Task: estimate the r²SCAN+rVV10 with HSE06 band edges result for a S<sub>Se</sub> center in As<sub>2</sub>SeS<sub>2</sub> (P2<sub>1</sub>/c) (under the most favorable growth conditions for the defect).
Answer: formation energy with Fermi level at valence band top (charge +2) 0.39 eV and formation energy with Fermi level at valence band top (charge 0) 0.04 eV